Computed values

Crystal & Symmetry & Case & Theory & Result & measured \\
\hline
Si4GeC3 & P-43m, cubic & uniaxial strain ∥ [111]: +1% & DFT (PBE) & lattice parameter along the a axis 4.707 Å; calculated density 3.520 g/cm^3; mean distance to the closest neighbouring atom 2.010 Å; min. Ge–1NN distance 2.227 Å; longest Ge–X distance (X = first-shell neighbor) 2.232 Å; mean strain normal to the load axis -0.173 % & - \\
Ti2TaRu3 & P4/mmm, tetragonal & - & DFT-LDA & lattice parameter along the a axis 3.046 Å; c lattice constant 9.226 Å; calculated density 11.25 g/cm^3; mean distance to the closest neighbouring atom 2.635 Å & - \\
VNbO4 & Cmmm, orthorhombic & -0.5% biaxial strain parallel to (001) & DFT (PBEsol) & lattice parameter along the a axis 6.538 Å; cell parameter along the b axis 6.629 Å; c lattice constant 2.975 Å; calculated density 5.353 g/cm^3; mean distance to the closest neighbouring atom 1.975 Å; min. Nb–1NN distance 1.979 Å & - \\
4H-SiC & - & - & DFT (PBE) & lattice parameter along the a axis 3.094 Å; c lattice constant 10.13 Å; calculated density 3.171 g/cm^3; mean distance to the closest neighbouring atom 1.894 Å & a = 3.079, c = 10.073 Å (4H), density = 3.2 g/cm³ (4H) \\
LiBiSeTe & Pmn2_1, orthorhombic & - & DFT (PBEsol) & lattice parameter along the a axis 4.462 Å; cell parameter along the b axis 11.51 Å; c lattice constant 4.174 Å; calculated density 6.545 g/cm^3; mean distance to the closest neighbouring atom 2.710 Å; min. Bi–1NN distance 2.810 Å & - \\
Ca2Mg4AsBi3 & Cm, monoclinic & uniaxial strain ∥ [001]: +1.2% & DFT (PBE) & lattice parameter along the a axis 17.19 Å; cell parameter along the b axis 4.670 Å; c lattice constant 8.214 Å; calculated density 5.027 g/cm^3; mean distance to the closest neighbouring atom 2.910 Å; min. As–1NN distance 2.733 Å & - \\
Ti3MoCo2 & Fmm2, orthorhombic & - & DFT (PBE) & lattice parameter along the a axis 4.952 Å; cell parameter along the b axis 8.595 Å; c lattice constant 8.106 Å; calculated density 6.882 g/cm^3; mean distance to the closest neighbouring atom 2.515 Å; min. Mo–1NN distance 2.579 Å & - \\
GaAl3N4 & Cm, monoclinic & -0.75% biaxial strain parallel to (001) & DFT (PBEsol) & lattice parameter along the a axis 11.36 Å; cell parameter along the b axis 3.107 Å; c lattice constant 5.429 Å; calculated density 4.053 g/cm^3; mean distance to the closest neighbouring atom 1.891 Å; min. N–1NN distance 1.878 Å & - \\
CaBrCl & P2/m, monoclinic & -1.2% biaxial strain parallel to (001) & DFT (PBEsol) & lattice parameter along the a axis 6.448 Å; cell parameter along the b axis 4.172 Å; c lattice constant 6.649 Å; calculated density 2.894 g/cm^3; mean distance to the closest neighbouring atom 2.768 Å; min. Br–1NN distance 2.850 Å & - \\
PtNiSi2 & Pmn21 & +2.25% uniaxial strain along [010] & DFT (PBE) & lattice parameter along the a axis 3.476 Å; cell parameter along the b axis 5.525 Å; c lattice constant 5.819 Å; calculated density 9.210 g/cm^3; mean distance to the closest neighbouring atom 2.368 Å; min. Ni–1NN distance 2.365 Å & - \\
LiScCoH5 & P4/nmm, tetragonal & -1.5% biaxial strain parallel to (001) & DFT (PBE) & lattice parameter along the a axis 4.444 Å; c lattice constant 6.623 Å; calculated density 2.942 g/cm^3; mean distance to the closest neighbouring atom 1.717 Å; min. Co–1NN distance 1.549 Å; longest Co–X distance (X = first-shell neighbor) 1.580 Å & - \\
Si3Ge3N8 & Pm, monoclinic & +0.5% biaxial strain parallel to (001) & DFT (PBE) & lattice parameter along the a axis 7.906 Å; cell parameter along the b axis 3.029 Å; c lattice constant 7.885 Å; calculated density 4.203 g/cm^3; mean distance to the closest neighbouring atom 1.774 Å; min. Ge–1NN distance 1.827 Å & - \\
CsKHCl & P4mm & +2.4% uniaxial strain along [001] & DFT (PBEsol) & lattice parameter along the a axis 4.344 Å; c lattice constant 7.074 Å; calculated density 2.593 g/cm^3; mean distance to the closest neighbouring atom 2.879 Å; min. H–1NN distance 2.651 Å; longest H–X distance (X = first-shell neighbor) 2.651 Å & - \\
Li2NbOsS6 & R-3, rhombohedral & under 6 GPa pressure & DFT (PBEsol) & lattice parameter along the a axis 5.929 Å; c lattice constant 15.58 Å; calculated density 5.139 g/cm^3; mean distance to the closest neighbouring atom 2.325 Å; min. Nb–1NN distance 2.390 Å; longest Nb–X distance (X = first-shell neighbor) 2.390 Å & - \\
Au2Bi & Fd-3m, cubic & - & DFT (PBE) & lattice parameter along the a axis 8.082 Å; calculated density 15.17 g/cm^3; mean distance to the closest neighbouring atom 3.022 Å & a = 7.958 Å (maldonite), density = 15.892 g/cm³ (maldonite, cubic, 298 K) \\
SnSi4CGe4 & Cm, monoclinic & +1.6% biaxial strain parallel to (001) & r2SCAN meta-GGA & lattice parameter along the a axis 13.01 Å; cell parameter along the b axis 3.855 Å; c lattice constant 9.369 Å; calculated density 4.373 g/cm^3; mean distance to the closest neighbouring atom 2.252 Å; min. Sn–1NN distance 2.259 Å & - \\